| formula | space group | method | calculated Eg^dir [eV] |
|---|---|---|---|
| YAcNb2O8 | #82 | hybrid DFT (HSE06) | 5.59 |